Computed values

Calculations on Na₂PtF₆ [P321, #150] with r2SCAN yield a c_v at 298 K of 0.530 J g⁻¹ K⁻¹.
With r2SCAN, we obtain for KCuO₂ [Cmcm, #63] a c_v at 298 K of 0.586 J g⁻¹ K⁻¹.